Computed values

[r2SCAN+U] monoclinic PrMn₇O₁₂ (C2/m, no. 12): density = 5.70 g/cm³
[r²SCAN] tetragonal MgNiPt₆ (P4/mmm, no. 123): density = 17.6 g/cm³
[r2SCAN+U] monoclinic SrCoO₃ (C2/c, no. 15) (remark: elastically unstable): density = 5.34 g/cm³ [experiment: SrCoO3 (perovskite, Pm-3m): density 5.605 g/cm³ (from unit-cell volume)]
[r²SCAN] Ba3CuSb2O9 (C2/m) (remark: elastically unstable): density = 6.99 g/cm³
[r2SCAN+U] monoclinic TlCoF₅ (C2/c, no. 15): density = 5.89 g/cm³
[r2SCAN+rVV10] BaYAlS4 (P21/m) (remark: elastically unstable): density = 3.70 g/cm³
[r²SCAN] tetragonal Ca₂MgZn₄In₃ (P4̄m2, no. 115): density = 5.27 g/cm³
[r²SCAN] monoclinic Ba₆Ca₂RuIr₃O₁₈ (Cm, no. 8): density = 7.05 g/cm³
[r²SCAN] tetragonal K₃NpO₂F₅ (I4₁/a, no. 88): density = 4.29 g/cm³
[r2SCAN+U] monoclinic Sr₂NbVO₆ (C2/m, no. 12): density = 5.54 g/cm³
[r2SCAN+U] monoclinic Sr₃Co₂O₆ (C2/c, no. 15): density = 5.69 g/cm³
[r2SCAN+rVV10] USnTe (P4/nmm): density = 9.47 g/cm³ [experiment: density 9.7 g/cm³ (tetragonal, calculated from X-ray cell)]
[r²SCAN] trigonal Ba₃SrP₂N₆ (P3̄m1, no. 164) (remark: elastically unstable): density = 4.61 g/cm³
[r²SCAN] cubic Fe₁₂NiGe₃ (Pm3̄m, no. 221) (remark: elastically unstable): density = 8.20 g/cm³
[r²SCAN] monoclinic Ag₃Pd₃GaO₈ (C2/m, no. 12): density = 6.76 g/cm³
[r²SCAN] trigonal Ca₅Nb₄O₁₅ (P3̄m1, no. 164): density = 4.43 g/cm³
[r²SCAN] SrPtGa2Si (Imm2): density = 7.75 g/cm³
[r²SCAN] tetragonal TiPd₂Zn₃ (P4mm, no. 99) (remark: elastically unstable): density = 8.71 g/cm³
[r²SCAN] Bi2CdGeO6 (Pbcn): density = 7.74 g/cm³
[r²SCAN] orthorhombic Mg₂Zn₅ (Ibam, no. 72): density = 5.51 g/cm³
[r²SCAN] orthorhombic PtRhO₄ (Cmmm, no. 65): density = 9.42 g/cm³
[r²SCAN] SrAg3F12 (R-3c) (remark: elastically unstable): density = 4.87 g/cm³
[r²SCAN] Er5Ge3C (P63/mcm): density = 9.13 g/cm³
[r²SCAN] monoclinic Ba₃SrZn (P2₁/m, no. 11): density = 3.61 g/cm³
[r²SCAN] orthorhombic RbTiF₅ (Imma, no. 74): density = 3.11 g/cm³
[r2SCAN+U] rhombohedral NiBO₃ (R3̄c, no. 167) (remark: elastically unstable): density = 4.64 g/cm³
[r²SCAN] tetragonal ScIn₃F₆ (I4/m, no. 87): density = 4.53 g/cm³
[r²SCAN] tetragonal La₅Co₂Te (I4/mcm, no. 140): density = 6.95 g/cm³
[r²SCAN] tetragonal InGa₆ (P4/nbm, no. 125): density = 6.46 g/cm³
[r²SCAN] tetragonal La₂Rh₃SnGe₄ (P4̄m2, no. 115): density = 8.38 g/cm³
[r²SCAN] cubic Sc₄MgCo (F4̄3m, no. 216): density = 3.42 g/cm³
[r²SCAN] CsCl-type MgPd (Pm3̄m, no. 221) (remark: elastically unstable): density = 6.91 g/cm³